Simulation summary

Q: What does r2SCAN molecular dynamics give for a recoiling Si atom in SiC (P63mc) (4H polytype, on one of the polytype's inequivalent sites, bonded to 4 C, 192-atom cell at 0 K, kicked along [0 1 -1 0.21], 68° from pointing at a bonded neighbour, on a line that passes 1.7 Å from the Si atom 2.6 Å ahead, one trajectory after a recoil of 24.8 eV)?
A: The kinetic energy of the primary knock-on atom at 3.45 fs is 23.01 eV, the kinetic energy of the primary knock-on atom at 5.18 fs is 21.48 eV, the kinetic energy of the primary knock-on atom at 7.87 fs is 19.08 eV, the kinetic energy of the primary knock-on atom at 11.68 fs is 15.09 eV, the kinetic energy of the primary knock-on atom at 17.04 fs is 8.90 eV and the kinetic energy of the primary knock-on atom at 25.5 fs is 3.54 eV.

Q: What does r2SCAN molecular dynamics give for the Si primary knock-on atom (PKA) in ordered Si₀.₅Ge₀.₅ (F-43m, no. 216) (E_recoil = 11.9 eV, single run, T = 0 K, N = 144 atoms, CN = 4 (Ge), PKA direction [0.27 -0.77 1], 48° off the PKA→Ge bond vector, impact parameter b = 1.0 Å to Si 3.8 Å ahead)?
A: The kinetic energy of the primary knock-on atom at 37.53 fs is 4.05 eV, the kinetic energy of the primary knock-on atom at 55.14 fs is 1.85 eV, the kinetic energy of the primary knock-on atom at 83.97 fs is 0.69 eV, the kinetic energy of the primary knock-on atom at 123.71 fs is 0.42 eV, the kinetic energy of the primary knock-on atom at 188.3 fs is 0.03 eV and the kinetic energy of the primary knock-on atom at 277.73 fs is 0.04 eV.

Q: What does r2SCAN molecular dynamics give for the O primary knock-on atom (PKA) in HfO₂ (hafnium oxide) (monoclinic baddeleyite, a < b < c, β = 99°, PKA coordinated by 4 Hf, 192-atom supercell at 0 K, recoil direction about 3° from [-100] and 43° from the direction to a bonded neighbor, impact parameter 1.2 Å to the O atom 2.2 Å ahead, single trajectory at a PKA energy of 20.6 eV) (remark: may be off, as a trajectory didn't conserve energy well)?
A: The kinetic energy of the primary knock-on atom at 313.05 fs is 0.05 eV and the kinetic energy of the primary knock-on atom at 470.55 fs is 0.05 eV.

Q: What does r2SCAN molecular dynamics give for the As primary knock-on atom (PKA) in GaAs (gallium arsenide) (F-43m, no. 216) (single 27.1 eV recoil event in a 144-atom cell at 0 K, 4-fold Ga coordination, launched ~3° from [110] and 33° from the vector to a bonded neighbour, initial line of flight passing 0.2 Å from the As atom 4.0 Å ahead)?
A: The kinetic energy of the primary knock-on atom at 680.54 fs is 0.16 eV and the kinetic energy of the primary knock-on atom at 1018.04 fs is 0.02 eV.

Q: What does r2SCAN molecular dynamics give for the O primary knock-on atom (PKA) in MgO (magnesium oxide) (Fm-3m, no. 225) (primary knock-on atom with 6 bonds to Mg, given 35.7 eV of kinetic energy along [-0.38 0.53 1], 33° from head-on with a bonded neighbor, aimed 1.1 Å wide of the Mg atom 1.8 Å ahead, one 184-atom simulation at 0 K)?
A: The kinetic energy of the primary knock-on atom at 28.38 fs is 2.30 eV, the kinetic energy of the primary knock-on atom at 42.57 fs is 0.98 eV, the kinetic energy of the primary knock-on atom at 62.66 fs is 0.53 eV, the kinetic energy of the primary knock-on atom at 93.98 fs is 1.00 eV, the kinetic energy of the primary knock-on atom at 140.87 fs is 0.63 eV and the kinetic energy of the primary knock-on atom at 209.51 fs is 0.14 eV.

Task: estimate the r2SCAN molecular dynamics result for a recoiling N atom in AlN (P63mc) (wurtzite structure, bonded to 4 Al, 192-atom cell at 0 K, kicked about 3° off [11-20], 38° from pointing at a bonded neighbour, on a line that passes 0.2 Å from the N atom 3.1 Å ahead, one trajectory after a recoil of 20.6 eV).
Answer: kinetic energy of the primary knock-on atom at 2.7 fs 18.28 eV, kinetic energy of the primary knock-on atom at 3.41 fs 16.91 eV, kinetic energy of the primary knock-on atom at 5.75 fs 12.08 eV, kinetic energy of the primary knock-on atom at 8.47 fs 10.33 eV, kinetic energy of the primary knock-on atom at 12.34 fs 8.34 eV and kinetic energy of the primary knock-on atom at 18.09 fs 5.64 eV

Task: estimate the r2SCAN molecular dynamics result for the Si primary knock-on atom (PKA) in Si (silicon) (Fd-3m, no. 227) (PKA bonded to 4 Si, 144-atom supercell, T = 0 K, recoil about 3° off [-1-1-1] and 69° from the direction to a bonded neighbor, impact parameter 2.0 Å with the Si atom 4.0 Å ahead, single trajectory at a PKA energy of 10.9 eV).
Answer: kinetic energy of the primary knock-on atom at 37.09 fs 3.26 eV, kinetic energy of the primary knock-on atom at 57.81 fs 1.20 eV and kinetic energy of the primary knock-on atom at 85.08 fs 0.70 eV

Q: What does r2SCAN molecular dynamics give for the Ge primary knock-on atom (PKA) in Ge (germanium) (Fd-3m, no. 227) (PKA bonded to 4 Ge, 144-atom supercell, T = 0 K, recoil about 3° off [110] and 37° from the direction to a bonded neighbor, impact parameter 0.2 Å with the Ge atom 4.0 Å ahead, single trajectory at a PKA energy of 32.6 eV)?
A: The kinetic energy of the primary knock-on atom at 666.6 fs is 0.11 eV, the kinetic energy of the primary knock-on atom at 1000.85 fs is 0.02 eV and the kinetic energy of the primary knock-on atom at 1495.85 fs is 0.01 eV.